DFT results

| compound | symmetry | theory | result |
|---|---|---|---|
| EuB$_{2}$H$_{6}$ | C2/m | r2SCAN | mean Eu Bader volume 19.1 Å^3; mean B Bader volume 5.4 Å^3; mean H Bader volume 7.8 Å^3 |
| BaPdCl6 | C2/c | r²SCAN+rVV10 | mean Ba Bader volume 25.2 Å^3; mean Pd Bader volume 12.5 Å^3; mean Cl Bader volume 28.4 Å^3 |
| zinc blende CuCl | F$\bar{4}$3m | r2SCAN | mean Cu Bader volume 14.4 Å^3; mean Cl Bader volume 24.0 Å^3 |
| Ba$_{2}$MnPt$_{3}$Sb$_{4}$ | P$\bar{4}$m2 | r²SCAN+rVV10 | mean Ba Bader volume 25.4 Å^3; mean Mn Bader volume 15.6 Å^3; mean Pt Bader volume 25.7 Å^3; mean Sb Bader volume 24.9 Å^3 |
| LaAu3Zn9 | C2/m | r2SCAN | mean La Bader volume 22.1 Å^3; mean Au Bader volume 21.4 Å^3; mean Zn Bader volume 14.8 Å^3 |
| BaCaMgSb2 | Cmc21 | r²SCAN+rVV10 | mean Ba Bader volume 30.9 Å^3; mean Ca Bader volume 15.3 Å^3; mean Mg Bader volume 8.0 Å^3; mean Sb Bader volume 55.6 Å^3 |
| ZnSnP$_{4}$O$_{12}$ | C2/c | r2SCAN | mean Zn Bader volume 10.9 Å^3; mean Sn Bader volume 19.1 Å^3; mean P Bader volume 2.9 Å^3; mean O Bader volume 15.7 Å^3 |
| SrPtAu2In | Imm2 | r2SCAN | mean Sr Bader volume 18.6 Å^3; mean Pt Bader volume 25.4 Å^3; mean Au Bader volume 25.3 Å^3; mean In Bader volume 19.2 Å^3 |
| SrPt$_{5}$Ga$_{3}$ | Cmcm | r2SCAN | mean Sr Bader volume 19.7 Å^3; mean Pt Bader volume 21.6 Å^3; mean Ga Bader volume 13.0 Å^3 |
| NaAlP2S6 | Fdd2 | r2SCAN | mean Na Bader volume 9.8 Å^3; mean Al Bader volume 4.8 Å^3; mean P Bader volume 11.0 Å^3; mean S Bader volume 32.4 Å^3 |
| Cs3NaHg2H8 | P-3m1 | r2SCAN | mean Cs Bader volume 39.5 Å^3; mean Na Bader volume 10.9 Å^3; mean Hg Bader volume 30.1 Å^3; mean H Bader volume 13.4 Å^3 |
| Cu$_{12}$Al$_{3}$Ge | P4/mmm | r2SCAN | mean Cu Bader volume 13.1 Å^3; mean Al Bader volume 7.2 Å^3; mean Ge Bader volume 14.7 Å^3 |
| SrZn$_{2}$Al$_{2}$ | I4/mmm | r2SCAN | mean Sr Bader volume 18.9 Å^3; mean Zn Bader volume 24.5 Å^3; mean Al Bader volume 16.9 Å^3 |
| CaNi$_{2}$In$_{3}$ | Cmcm | r2SCAN | mean Ca Bader volume 14.9 Å^3; mean Ni Bader volume 16.7 Å^3; mean In Bader volume 23.3 Å^3 |
| CaScGa$_{2}$ | P4/mmm | r2SCAN | mean Ca Bader volume 14.6 Å^3; mean Sc Bader volume 12.5 Å^3; mean Ga Bader volume 29.0 Å^3 |
| GeH3Cl | Cmc21 | r²SCAN+rVV10 | mean Ge Bader volume 15.0 Å^3; mean H Bader volume 10.1 Å^3; mean Cl Bader volume 32.7 Å^3 |
| Ba$_{5}$P$_{2}$O$_{2}$ | Ima2 | r²SCAN+rVV10 | mean Ba Bader volume 29.2 Å^3; mean P Bader volume 46.4 Å^3; mean O Bader volume 18.6 Å^3 |
| MnTi$_{4}$S$_{8}$ | C2/m | r2SCAN | mean Mn Bader volume 11.1 Å^3; mean Ti Bader volume 9.0 Å^3; mean S Bader volume 25.0 Å^3 |
| ordered Hf$_{0.5}$Zr$_{1.5}$S$_{3}$ | C2/m | r2SCAN | mean Hf Bader volume 12.7 Å^3; mean Zr Bader volume 13.2 Å^3; mean S Bader volume 25.1 Å^3 |
| Ba$_{2}$AlSb$_{2}$ | Ibam | r²SCAN+rVV10 | mean Ba Bader volume 31.5 Å^3; mean Al Bader volume 13.6 Å^3; mean Sb Bader volume 52.1 Å^3 |
| AgCoF$_{3}$ | R$\bar{3}$c | r²SCAN+U | mean Ag Bader volume 18.1 Å^3; mean Co Bader volume 8.9 Å^3; mean F Bader volume 12.0 Å^3 |
| Sc$_{2}$NiP | Amm2 | r2SCAN | mean Sc Bader volume 11.2 Å^3; mean Ni Bader volume 21.0 Å^3; mean P Bader volume 23.2 Å^3 |
| ScTi$_{2}$Zn$_{6}$ | P6/mmm | r2SCAN | mean Sc Bader volume 11.4 Å^3; mean Ti Bader volume 12.2 Å^3; mean Zn Bader volume 17.5 Å^3 |
| Bi2Au5F21 | P-1 | r2SCAN | mean Bi Bader volume 15.2 Å^3; mean Au Bader volume 18.6 Å^3; mean F Bader volume 14.2 Å^3 |